DFT results

* the gas-phase dissociative ionization e⁻ + CoHF → CoH⁺ + F + 2 e⁻: CCSD(T)//ωB97X-D3(BJ) (remark: not checked against measurements) thermochemical reaction threshold ΔE(0 K) 13.09 eV
* dissociative ionisation of gas-phase C2H2 by electron impact, giving CH⁺, neutral CH and 2 outgoing electrons, parent molecule: acetylene: CCSD(T)//ωB97X-D3(BJ) thermochemical reaction threshold ΔE(0 K) 20.36 eV
* gas-phase dissociative electron attachment e⁻ + SiMe3(acac) → SiMe2(acac) + CH3⁻, acac: acetylacetonato: B2GP-PLYP-D3(BJ)//ωB97X-D3(BJ) (remark: not checked against measurements) thermochemical reaction threshold ΔE(0 K) 1.88 eV
* the gas-phase ion-pair formation e⁻ + Ca(OH)2 → Ca(OH)⁺ + OH⁻ + e⁻: B2GP-PLYP-D3(BJ)//ωB97X-D3(BJ) (remark: not checked against measurements) thermochemical reaction threshold ΔE(0 K) 8.37 eV
* electron-induced dipolar dissociation of gaseous SbOF3 into F⁻ and SbOF2⁺: r2SCAN-D4//ωB97X-D3(BJ) (remark: not checked against measurements; a ground state's spin is unsure) thermochemical reaction threshold ΔE(0 K) 11.58 eV
* the gas-phase ion-pair formation e⁻ + ZrCl4(SMe2) → ZrCl4⁻ + Me2S⁺ + e⁻: r2SCAN-D4//ωB97X-D3(BJ) (remark: not checked against measurements) thermochemical reaction threshold ΔE(0 K) 7.61 eV
* gas-phase dissociative ionization e⁻ + MgH(OiPr) → Mg(OiPr)⁺ (rearranged) + H + 2 e⁻: PBE0-D3(BJ)//ωB97X-D3(BJ) (remark: not checked against measurements) thermochemical reaction threshold ΔE(0 K) 9.94 eV
* the gas-phase ion-pair formation e⁻ + SnCl2(NH3) → SnCl(NH3)⁺ + Cl⁻ + e⁻: PBE0-D3(BJ)//ωB97X-D3(BJ) (remark: not checked against measurements) thermochemical reaction threshold ΔE(0 K) 6.78 eV
* polar dissociation of an isolated Mo(CO)2(PF3) molecule to Mo(CO)(PF3)⁻ and CO⁺ by electron impact: PBE0-D3(BJ)//ωB97X-D3(BJ) (remark: not checked against measurements) thermochemical reaction threshold ΔE(0 K) 15.27 eV
* gas-phase dissociative ionization e⁻ + EtPO3H2 → PO(OH)2 + C2H5⁺ + 2 e⁻, parent molecule: ethylphosphonic acid: r2SCAN-D4//ωB97X-D3(BJ) (remark: not checked against measurements) thermochemical reaction threshold ΔE(0 K) 11.77 eV
* gas-phase reaction e + NbO → Nb⁺ + O + 2e: PBE0-D3(BJ)//ωB97X-D3(BJ) (remark: not checked against measurements; an atom's spin-orbit lowering may be too small) thermochemical reaction threshold ΔE(0 K) 14.20 eV
* the gas-phase ion-pair formation e⁻ + MoOFCl → MoFCl⁺ + O⁻ + e⁻: B2GP-PLYP-D3(BJ)//ωB97X-D3(BJ) (remark: not checked against measurements) thermochemical reaction threshold ΔE(0 K) 14.23 eV